Computed values

According to PBEsol0, K<sub>6</sub>O<sub>2</sub>S (#162) has a lowest optical phonon at the zone centre (negative if imaginary) of 38.34 cm⁻¹.
At the vdW-DF-C09 level, PtNiS<sub>4</sub> (#10) (remark: doubtful: it relaxed to a cell whose proportions differ from the given one's by over 8%) shows a lowest optical phonon at the zone centre (negative if imaginary) of 143.4 cm⁻¹.
According to PET-OMat-S (machine-learned potential), rhombohedral barium bismuth oxide (-1.6% strain applied along the [0001] axis) has a lowest optical phonon at the zone centre (negative if imaginary) of 25.74 cm⁻¹.
At the GGA-PBEsol level, BeZn<sub>2</sub>CdTe<sub>4</sub> (#111) (fixed BeMgZn<sub>2</sub>Te<sub>4</sub> cell) shows a lowest optical phonon at the zone centre (negative if imaginary) of 44.90 cm⁻¹.
At the MACE-MPA-0 (machine-learned potential) level, KGaGeS<sub>4</sub> (#82) (fixed KGaSnS<sub>4</sub> cell) shows a lowest optical phonon at the zone centre (negative if imaginary) of 70.70 cm⁻¹.
At the HSE level, Nb<sub>3</sub>Ru<sub>4</sub>Cu (#139) shows a lowest optical phonon at the zone centre (negative if imaginary) of 107.5 cm⁻¹.
Experimentally, unstrained GaAs (F-43m) has a thermal conductivity of 0.46 W/(cm K) (300 K). At the GGA-PBEsol level, wurtzite gallium(III) arsenide (biaxial ε<sub>∥</sub> = -0.5%, (11-20) plane) shows a lowest optical phonon at the zone centre (negative if imaginary) of 55.19 cm⁻¹ and a lattice thermal conductivity across the c axis at 300 K of 32.67 W/(m K).
At the HSE level, BaBi<sub>2</sub>Al<sub>2</sub>O<sub>7</sub> (#155) (biaxial ε<sub>∥</sub> = +0.75%, (0001) plane) shows a lowest optical phonon at the zone centre (negative if imaginary) of 34.89 cm⁻¹.
At the GGA-PBEsol level, Cd<sub>2</sub>MgHg<sub>2</sub>ZnS<sub>6</sub> (#8) (biaxial ε<sub>∥</sub> = -3%, (001) plane) shows a lowest optical phonon at the zone centre (negative if imaginary) of 19.12 cm⁻¹.
At the GGA-PBEsol level, Cs<sub>2</sub>HfCl<sub>4</sub>Br<sub>2</sub> (#12) (biaxial ε<sub>∥</sub> = +1%, (100) plane) shows a lowest optical phonon at the zone centre (negative if imaginary) of 31.92 cm⁻¹, a mean electronic relative permittivity of 3.208 and a long-wavelength refractive index (mean over directions) of 1.791.
According to GGA-PBEsol, In2Ga5N7 (R3m) has a lowest optical phonon at the zone centre (negative if imaginary) of 49.20 cm⁻¹.
According to r²SCAN, Ba<sub>4</sub>CuZn (#123) has a lowest optical phonon at the zone centre (negative if imaginary) of 20.21 cm⁻¹.
According to rev-vdW-DF2, Ge1 S2 Zn1 (P3m1, #156) has a lowest optical phonon at the zone centre (negative if imaginary) of 56.09 cm⁻¹.
At the r²SCAN level, rocksalt barium monoxide (+0.8% strain applied along the [001] axis) shows a lowest optical phonon at the zone centre (negative if imaginary) of 79.53 cm⁻¹.
According to r²SCAN, CsKAuAs (P21/m) (at 2 GPa) has a lowest optical phonon at the zone centre (negative if imaginary) of 42.97 cm⁻¹.
According to HSE, Au3Zn (P4/mmm) has a lowest optical phonon at the zone centre (negative if imaginary) of 63.16 cm⁻¹.
At the rVV10 level, TiTe2 (R3m) shows a lowest optical phonon at the zone centre (negative if imaginary) of 63.97 cm⁻¹.
According to HSE, MgAgBi (#129) has a lowest optical phonon at the zone centre (negative if imaginary) of 34.24 cm⁻¹.
According to PET-OMat-S (machine-learned potential), ZrAgCu4 (F-43m) has a lowest optical phonon at the zone centre (negative if imaginary) of 106.3 cm⁻¹.
At the PET-OMat-S (machine-learned potential) level, Mg<sub>3</sub>HfTi<sub>2</sub>N<sub>6</sub> (#12) shows a lowest optical phonon at the zone centre (negative if imaginary) of -83.27 cm⁻¹.
At the GGA-PBEsol level, stannite Cu2ZnGeSe4 (I-42m) (+3.6% shear strain between [001] and [100]) shows a lowest optical phonon at the zone centre (negative if imaginary) of 58.71 cm⁻¹.
According to PET-OMat-S (machine-learned potential), Sr4SiGeO8 (F222) (+2.25% shear strain between [100] and [001]) has a lowest optical phonon at the zone centre (negative if imaginary) of 72.41 cm⁻¹.
At the MACE-MPA-0 (machine-learned potential) level, MgZrRu4 (F-43m) (on the lattice of MgZrFe4) shows a lowest optical phonon at the zone centre (negative if imaginary) of 58.93 cm⁻¹.
At the HISS level, CrB-type zirconium monosilicide shows a lowest optical phonon at the zone centre (negative if imaginary) of 166.4 cm⁻¹.
According to HSE06+D3, β-SrBr2 (Fm-3m) has a lowest optical phonon at the zone centre (negative if imaginary) of 104.9 cm⁻¹.
According to GGA-PBEsol, ScIr<sub>3</sub> (#221) (fixed TiIr<sub>3</sub> cell) has a lowest optical phonon at the zone centre (negative if imaginary) of 146.1 cm⁻¹.
According to SevenNet-0 (machine-learned potential), ScTi2PdN (I4/mcm) has a lowest optical phonon at the zone centre (negative if imaginary) of 39.79 cm⁻¹.
According to SevenNet-0+D3(BJ) (machine-learned potential), AsSeCl (#11) (remark: doubtful: it relaxed to a cell whose proportions differ from the given one's by over 8%) has a lowest optical phonon at the zone centre (negative if imaginary) of -62.91 cm⁻¹.
According to r²SCAN, SrHOBr (#186) has a lowest optical phonon at the zone centre (negative if imaginary) of 38.44 cm⁻¹, a mean electronic relative permittivity of 2.860, a long-wavelength refractive index (mean over directions) of 1.691 and a birefringence (extraordinary less ordinary index) of -0.005.
According to Stillinger-Weber (force field), Zn2STe (R3m) (+3.6% shear strain between [0001] and [1-100]) has a lowest optical phonon at the zone centre (negative if imaginary) of 46.21 cm⁻¹.
According to GGA-PBEsol, ScPd<sub>2</sub>CuGa<sub>2</sub> (#164) has a lowest optical phonon at the zone centre (negative if imaginary) of 65.05 cm⁻¹.
At the r²SCAN level, AlB<sub>4</sub>N<sub>5</sub> (#119) (biaxial ε<sub>∥</sub> = -0.75%, (001) plane) shows a lowest optical phonon at the zone centre (negative if imaginary) of 254.7 cm⁻¹, a mean electronic relative permittivity of 4.529, a long-wavelength refractive index (mean over directions) of 2.128 and a birefringence (extraordinary less ordinary index) of 0.015.